formula  symmetry  system  method  remark  result
LaCoP  I4_1md, no. 109  on the lattice of LaRhP  r2SCAN  -  mean distance to the nearest neighbour 2.601 Å; mean distance from the Co site to its 3 nearest neighbours 2.394 Å
Mg3In2Se6  R3, no. 146  -  PBEsol  -  hole mass (harmonic mean over directions) 0.489 m_e
Zn2TeSe  Cm  +2.4% biaxial strain in the (001) plane, other dimensions held  MACE-MPA-0 (machine-learned potential)  -  energy relative to the unstrained cell 5.255 meV/atom; mean in-plane stress, positive in tension 1.095 GPa
SnZn4Se5  Imm2  +1% biaxial strain in the (001) plane, other dimensions held  PBEsol  doubtful  mean electronic relative permittivity 8.611; long-wavelength refractive index (mean over directions) 2.934
Y2NiMg  P4/mmm, no. 123  -  LDA  -  volume 22 Å³/atom
Cs3TeO4F  P-43m, no. 215  -  SevenNet-0 (machine-learned potential)  -  formation energy -1.7 eV/atom
Ag2In2Sb  P-3m1, no. 164  -  r2SCAN  -  volume 24 Å³/atom
CoNi5  P4/mmm, no. 123  -  PBEsol  -  density of states within about 0.2 eV of the Fermi level 1.372 states/eV per atom; spin polarisation near the Fermi level -75.61 %; shear modulus (Hill average) 115.7 GPa; Young's modulus (Hill average) 298.0 GPa; elastic constant C11 428.1 GPa; elastic constant C12 94.44 GPa
FePtNi10  C2/m, no. 12  -  PBEsol+DMFT  -  largest lasting moment of a d shell in the paramagnet 2.767 μB; largest instantaneous moment of a d shell 2.932 μB
In4NP2Bi  P3m1  -  HSE06  -  bulk modulus 63 GPa
SnGeO4  I-4m2, no. 119  -2.4% biaxial strain in the (001) plane  SG4  -  energy relative to the unstrained cell 11.18 meV/atom; mean in-plane stress, positive in tension -5.990 GPa
Be2SSe  I-42d, no. 122  at 12 GPa  HSE06  -  calculated smallest direct gap 3.448 eV